{"formula": "ZrPd6Ga", "sg": "Amm2", "case": "+1.5% biaxial strain in the (001) plane, other dimensions held", "xc": "HISS", "calculated band gap [eV]": 0.0}
{"formula": "Rh-Ni-Pt-Al compound Rh4NiPtAl6", "sg": "#12", "xc": "PBEsol", "density of states within about 0.4 eV of the Fermi level [states/eV per atom]": 0.334, "shear modulus (Hill average) [GPa]": 89.43, "Young's modulus (Hill average) [GPa]": 233.9, "Poisson's ratio (Hill average)": 0.307, "longitudinal speed of sound in a polycrystal [km/s]": 6.083, "transverse speed of sound in a polycrystal [km/s]": 3.207}
{"formula": "Pb5Bi2OSe", "sg": "#123", "xc": "r²SCAN", "volume [Å³/atom]": 30}
{"formula": "VSn2PtSe8 (vanadium tin platinum selenide)", "sg": "#156", "xc": "HSEsol", "magnetic moment [μB/atom]": 0.1}
{"formula": "Ru5Pt2Si2Ge2", "sg": "#156", "xc": "PBEsol", "calculated band gap [eV]": 0.0}
{"formula": "TiPbC2 (titanium lead carbide)", "sg": "#156", "xc": "LDA", "density of states within about 0.4 eV of the Fermi level [states/eV per atom]": 0.276}
{"formula": "MnHg3S2Te2", "sg": "R-3m", "xc": "r²SCAN", "density [g/cm³]": 8.530, "mean distance to the nearest neighbour [Å]": 2.840, "lattice constant a [Å]": 4.036, "lattice constant c [Å]": 40.40, "mean distance from the Hg site to its 6 nearest neighbours [Å]": 2.949}
{"formula": "Ag-Cu-Sn compound Ag9Cu3Sn4", "sg": "#6", "case": "-3% (010) biaxial strain", "xc": "SevenNet-0 (machine-learned potential)", "volume [Å³/atom]": 18}
{"formula": "Ca4SbS2Cl", "sg": "#139", "xc": "r²SCAN", "formation energy [eV/atom]": -2.0}
{"formula": "GeCl3", "sg": "R-3", "case": "at 3 GPa", "xc": "GW (G₀W₀@HSE06)", "calculated band gap [eV]": 6.8}
{"formula": "Mg-Pt-Ga compound MgPtGa", "sg": "#187", "xc": "r²SCAN", "density of states within about 0.2 eV of the Fermi level [states/eV per atom]": 0.283, "mean Fermi velocity [10⁵ m/s]": 8.382, "energy relative to the I4mm structure [meV/atom]": -35.60}
{"formula": "ScAgSe2", "sg": "P-3m1", "case": "+2.25% biaxial strain in the (10-10) plane, other dimensions held", "xc": "HSE12", "calculated band gap [eV]": 2.0}